DFT results

tetragonal Na2TlSbSe4 [#121]; DFT (LDA); electron effective mass 0.77 m_e